Simulation summary

Task: estimate the HSE06+D3 result for defect chalcopyrite CdIn2Te4.
Answer: magnetization M 0.0 μB per atom

Task: estimate the HSE result for LiLuO2 [#141].
Answer: magnetization M 0.0 μB per atom

Q: What does GGA-PBE give for wurtz-stannite Cu2MgSiSe4?
A: The magnetization M is 0.0 μB per atom.

Task: estimate the r²SCAN result for Ce2SbH3 [#164] (remark: the magnetic order is undecided).
Answer: magnetization M 0.0 μB per atom

Task: estimate the r²SCAN+D4 result for C7H5N3S2 [P1].
Answer: magnetization M 0.0 μB per atom

Q: What does r²SCAN give for Pb4CuO5 [C2/m]?
A: The magnetization M is 0.0 μB per atom.

Task: estimate the r²SCAN+U result for Cs2LiV3F12 [#166] (remark: the magnetic order is undecided).
Answer: magnetization M 0.3 μB per atom

Q: What does r²SCAN give for Zr3O [Cmc21]?
A: The magnetization M is 0.0 μB per atom.